Calculated properties

[r2SCAN+U+rVV10] Cl5FeMnTl (P-1): nearest-neighbour bond length d(Fe–Cl) = 2.30 Å, nearest-neighbour bond length d(Mn–Cl) = 2.49 Å, nearest-neighbour bond length d(Tl–Cl) = 3.19 Å
[r2SCAN+rVV10] C16H28Cl2F6P2Pd (P-1): nearest-neighbour bond length d(C–H) = 1.09 Å, nearest-neighbour bond length d(C–F) = 1.31 Å, shortest C–C bond length = 1.33 Å, nearest-neighbour bond length d(C–P) = 1.81 Å, nearest-neighbour bond length d(Pd–Cl) = 2.31 Å
[r2SCAN+rVV10] TlAuUTe3 (P21/m): nearest-neighbour bond length d(Au–Te) = 2.79 Å, nearest-neighbour bond length d(U–Te) = 3.02 Å, nearest-neighbour bond length d(Tl–Te) = 3.45 Å
[r2SCAN+rVV10] C9H10N2O5 (P-1): nearest-neighbour bond length d(H–O) = 1.00 Å, nearest-neighbour bond length d(H–N) = 1.01 Å, nearest-neighbour bond length d(C–H) = 1.08 Å, nearest-neighbour bond length d(C–O) = 1.21 Å, nearest-neighbour bond length d(C–N) = 1.32 Å
[DFT-r2SCAN] GdKO2 (P6_3/mmc): nearest-neighbour bond length d(Gd–O) = 2.34 Å, nearest-neighbour bond length d(K–O) = 2.81 Å
[DFT-r2SCAN] BaCaSnZn (F-43m): nearest-neighbour bond length d(Ba–Sn) = 3.46 Å, nearest-neighbour bond length d(Ba–Zn) = 3.46 Å, nearest-neighbour bond length d(Ca–Zn) = 3.46 Å
[DFT-r2SCAN] Au2KO4 (I4_1/a): nearest-neighbour bond length d(Au–O) = 1.97 Å, nearest-neighbour bond length d(K–O) = 2.78 Å
[DFT-r2SCAN] Co2IrRhSi2Ti2 (P-4m2): nearest-neighbour bond length d(Co–Si) = 2.56 Å, nearest-neighbour bond length d(Ti–Co) = 2.56 Å, nearest-neighbour bond length d(Ti–Rh) = 2.56 Å, nearest-neighbour bond length d(Ir–Si) = 2.57 Å
[DFT-r2SCAN] Na8O18PbSi6 (R-3m): nearest-neighbour bond length d(Si–O) = 1.58 Å, nearest-neighbour bond length d(Pb–O) = 2.15 Å, nearest-neighbour bond length d(Na–O) = 2.28 Å
[DFT-r2SCAN] AgAsO3 (R-3): nearest-neighbour bond length d(As–O) = 1.83 Å, nearest-neighbour bond length d(Ag–O) = 2.38 Å
[DFT-r2SCAN] MgRu2V (P4/mmm): nearest-neighbour bond length d(V–Ru) = 2.55 Å, nearest-neighbour bond length d(Mg–Ru) = 2.72 Å
[DFT-r2SCAN] GaPdRh2Sc4 (R-3m): nearest-neighbour bond length d(Sc–Pd) = 2.81 Å, nearest-neighbour bond length d(Sc–Rh) = 2.81 Å, nearest-neighbour bond length d(Sc–Ga) = 2.84 Å
[DFT-r2SCAN] La5In2 (C2/c): nearest-neighbour bond length d(La–In) = 3.31 Å
[DFT-r2SCAN] Ba2Ga2Zn (Immm): nearest-neighbour bond length d(Zn–Ga) = 2.53 Å, nearest-neighbour bond length d(Ba–Ga) = 3.54 Å
[r2SCAN+rVV10] NbSe5V (P2_1/m): shortest Se–Se bond length = 2.35 Å, nearest-neighbour bond length d(V–Se) = 2.43 Å, nearest-neighbour bond length d(Nb–Se) = 2.64 Å
[r2SCAN+rVV10] Ba2MgSnTe5 (Cmc2_1): nearest-neighbour bond length d(Sn–Te) = 2.75 Å, nearest-neighbour bond length d(Mg–Te) = 2.77 Å, nearest-neighbour bond length d(Ba–Te) = 3.40 Å
[DFT-r2SCAN] YbCo3P2 (Pmmn): nearest-neighbour bond length d(Co–P) = 2.16 Å, nearest-neighbour bond length d(Yb–P) = 2.77 Å, nearest-neighbour bond length d(Yb–Co) = 2.81 Å
[r2SCAN+rVV10] Pb4PoS3 (Amm2): nearest-neighbour bond length d(Pb–S) = 2.88 Å, nearest-neighbour bond length d(Pb–Po) = 3.17 Å
[r2SCAN+rVV10] HfNiTe (Cmcm): shortest Ni–Ni bond length = 2.38 Å, nearest-neighbour bond length d(Ni–Te) = 2.51 Å, nearest-neighbour bond length d(Ni–Hf) = 2.65 Å
[DFT-r2SCAN] LaYZnAl (F-43m): nearest-neighbour bond length d(La–Al) = 3.20 Å, nearest-neighbour bond length d(La–Zn) = 3.20 Å, nearest-neighbour bond length d(Y–Zn) = 3.20 Å
[DFT-r2SCAN] La3Pd2Si4Zn2 (Immm): shortest Si–Si bond length = 2.41 Å, nearest-neighbour bond length d(Pd–Si) = 2.43 Å, nearest-neighbour bond length d(Zn–Si) = 2.56 Å, nearest-neighbour bond length d(La–Pd) = 3.20 Å, nearest-neighbour bond length d(La–Si) = 3.21 Å
[r2SCAN+rVV10] Na2Y(CO3)2(OH) (C2/c): nearest-neighbour bond length d(H–O) = 0.97 Å, nearest-neighbour bond length d(C–O) = 1.26 Å, nearest-neighbour bond length d(Na–O) = 2.24 Å, nearest-neighbour bond length d(Y–O) = 2.25 Å
[DFT-r2SCAN] IrZr4 (I4/m): nearest-neighbour bond length d(Zr–Ir) = 2.84 Å
[r2SCAN+rVV10] Tl2AgPaTe4 (P2/m): nearest-neighbour bond length d(Pa–Te) = 2.94 Å, nearest-neighbour bond length d(Ag–Te) = 3.02 Å, nearest-neighbour bond length d(Tl–Te) = 3.36 Å